First-principles data

* NaLi₃O₄ [P1], ordered P1 structure: RPA@r2SCAN (remark: doubtful: it includes the strain energy of another functional's geometry) energy relative to the Cm order -25.24 meV/atom
* Mn₂Ni₂Au [P4/mbm]: PBEsol formation energy 0.07 eV/atom
* PtZrSnSe₆ [P3̄1c]: r2SCAN+rVV10 formation energy -0.75 eV/atom
* HfGeSi₂O₈ [Pm]: PBEsol mean electron effective mass 0.58 m_e